First-principles data

compound & symmetry & case & method & remark & result \\
\hline
Ca4PdO6 & R-3c & Mg substituting for Ca (6-fold site), 1 in 16 & AM05 & doubtful: it includes the strain energy of another functional's geometry & substitution energy E_sub 0.60 eV \\
tetragonal BaSn2Ge2 & I4/mmm & Cs-on-Ba substitution, site fraction 1/5 & HSE06 & - & substitution energy E_sub 1.34 eV \\
orthorhombic SrSnS2 & Pmn21 & (100) face, 8.3 Å thick layer & HSE06 & - & electron affinity χ 2.90 eV \\
rhombohedral KBiSeTe & R3m & (11-20) face, 10.9 Å thick layer & r2SCAN & - & IP 4.55 eV \\